First-principles data

With r²SCAN, we obtain for AlIn₂N₃ (space group P3m1, #156) (under uniaxial strain of -1% in the [0001] direction) a mean transverse strain of 0.251 %.
With HSE06+D3, we obtain for TeAsCl (space group P63mc) (+1.2% uniaxial strain along [1-100]) a mean transverse strain of -0.265 %.
With r²SCAN, we obtain for gamma-Rh₂SrAs₂ (under uniaxial strain of +1.2% in the [001] direction) a mean transverse strain of -0.340 %.
With r²SCAN, we obtain for hexagonal InN (under uniaxial strain of -1.6% in the [112̄0] direction) a mean transverse strain of 0.507 %.
With r²SCAN, we obtain for Sc2O2Se (space group P-3m1) (-2% uniaxial strain along [0001]) a mean transverse strain of 0.581 %.
With r²SCAN, we obtain for MoSi2-type AlAu₂ (space group I4/mmm, #139) (under uniaxial strain of +1.6% in the [110] direction) a mean transverse strain of -0.538 %.
With HSE06+D3, we obtain for SnHfS₄ (space group P3m1, #156) (under uniaxial strain of +1.5% in the [11̄00] direction) a mean transverse strain of -0.288 %.
Calculations on gamma AlTi (under uniaxial strain of -2% in the [001] direction) with r²SCAN yield a mean transverse strain of 0.656 %.